Computed values

At the PBEsol+DMFT at 600 K, paramagnetic level, Mo2O3 (space group R-3c) (double counting: following, kelvin: 600) shows a paramagnet's gap by DMFT of 0.0 eV, a paramagnet's largest lasting local moment along one axis by DMFT of 1.9 μB and a largest instantaneous local moment along one axis by DMFT of 2.34 μB.

According to PBEsol+DMFT at 600 K with a fixed double counting, paramagnetic, LuV2Ga4 (space group I4/mmm) (double counting: fixed, kelvin: 600) has a paramagnet's gap by DMFT of 0.0 eV, a mass enhancement by DMFT of 1.4, an electronic heat capacity coefficient γ by DMFT, per formula unit of 12.2 mJ/(mol K²), a paramagnet's largest lasting local moment along one axis by DMFT of 0.4 μB and a largest instantaneous local moment along one axis by DMFT of 1.96 μB.

According to PBEsol+DMFT at 600 K, paramagnetic, pyrite-type MnTe2 (double counting: following, kelvin: 600) has a paramagnet's gap by DMFT of 0.3 eV, a paramagnet's largest lasting local moment along one axis by DMFT of 4.7 μB and a largest instantaneous local moment along one axis by DMFT of 4.74 μB.

At the PBEsol+DMFT at 600 K with a fixed double counting, paramagnetic level, CrFeAlB2 (space group Cmcm) (double counting: fixed, kelvin: 600) shows a paramagnet's gap by DMFT of 0.0 eV, a mass enhancement by DMFT of 1.9, an electronic heat capacity coefficient γ by DMFT, per formula unit of 27.6 mJ/(mol K²), a paramagnet's largest lasting local moment along one axis by DMFT of 0.7 μB and a largest instantaneous local moment along one axis by DMFT of 1.87 μB.